crystal & system & method & remark & enthalpy of mixing from the two-dimensional end members BiSbSeTe$_2$ and ScSbSeTe$_2$ of the same structure type [meV atom⁻¹] \\
\hline
BiSb$_2$ScSe$_2$Te$_4$ & atomically thin sheet & WC & doubtful: it includes the strain energy of another functional's geometry & 5.504 \\